Calculated properties

Ti6CoSb2 (P-62m) was studied in r2SCAN+rVV10, where its density of states within about 0.4 eV of the Fermi level equals 0.909 states/eV per atom. the (010) orthorhombic Co2Mn surface (No. 63) (film thickness 6.3 Å) was studied in GGA-PBEsol, where its mean distance to the nearest neighbour equals 2.384 Å, its distance between the film's outermost nuclei equals 4.840 Å and its shortest distance between two atoms equals 2.382 Å. Within r²SCAN, Ga substituting for Zn (8-fold site) in YNiZn4 (P-6m2) (4.17% Ga) is found to have a density of states within about 0.4 eV of the Fermi level of 0.493 states/eV per atom. Within AM05, bismuth at the vanadium position in trigonal VSi2 (No. 153) (site fraction 1/9) is found to have a density of states within about 0.4 eV of the Fermi level of 0.430 states/eV per atom. Selenium at the nitrogen position (site 1 of 2) in monoclinic Ti8N3O (No. 12) (site fraction 1/9) was studied in r²SCAN, where its lattice constant a equals 9.627 Å, its lattice constant b equals 6.035 Å, its lattice constant c equals 7.111 Å, its mean distance from the doped site to its 6 nearest neighbours equals 2.363 Å and its change in volume per atom equals 3.708 %. Within HSE, the (0001) rhombohedral Al2Ga2Rh3 surface (No. 166) (film thickness 20.2 Å) (remark: doubtful: it includes the strain energy of another functional's geometry) is found to have a surface energy of 1.26 J/m². orthorhombic AgCs2As (No. 63) was studied in r²SCAN, where its hole mass (harmonic mean over directions) equals 1.231 m_e, its shear modulus (Hill average) equals 6.69 GPa, its Young's modulus (Hill average) equals 17.88 GPa, its Poisson's ratio (Hill average) equals 0.337, its longitudinal speed of sound in a polycrystal equals 2.325 km/s and its transverse speed of sound in a polycrystal equals 1.154 km/s. Tungsten at the zirconium position in monoclinic ZrSe3 (No. 11) (site fraction 1/12) was studied in HSE, where its calculated gap between filled and empty levels equals 0.000 eV. the (10-10) hexagonal Ga2Cu3Mg surface (No. 194) (film thickness 10.8 Å) was studied in GGA-PBEsol, where its work function equals 4.60 eV. A neutral vacant aluminum site (site 3 of 4) in orthorhombic Al5Ga2InN8 (No. 25) (vs. pure elements, 32 atoms/cell) was studied in SevenNet-l3i5 (machine-learned potential), where its defect formation energy equals 5.66 eV. Within GGA-PBEsol, the (100) orthorhombic Bi2SnBa2 surface (No. 36) (film thickness 4.7 Å) is found to have a surface energy of 0.48 J/m². the (10-10) trigonal Rh2RuZr3 surface (No. 164) (film thickness 8.0 Å) was studied in r²SCAN, where its density of states within about 0.2 eV of the Fermi level equals 0.673 states/eV per atom.